First-principles data

compound	symmetry	theory	result
SrBiSb	Cmcm	r2SCAN+rVV10	Sr 4d projected DOS at the Fermi level (states/eV per Sr atom) 0.10; Bi 6s projected DOS at the Fermi level (states/eV per Bi atom) 0.026; Bi 6p projected DOS at the Fermi level (states/eV per Bi atom) 0.33; Sb 5s projected DOS at the Fermi level (states/eV per Sb atom) 0.015; Sb 5p projected DOS at the Fermi level (states/eV per Sb atom) 0.23
CuTa4Te4Se4	F-43m	DFT (r2SCAN)	Cu 3d projected DOS at the Fermi level (states/eV per Cu atom) 0.72; Ta 5d projected DOS at the Fermi level (states/eV per Ta atom) 0.84; Te 5s projected DOS at the Fermi level (states/eV per Te atom) 0.008; Te 5p projected DOS at the Fermi level (states/eV per Te atom) 0.80; Se 4p projected DOS at the Fermi level (states/eV per Se atom) 0.099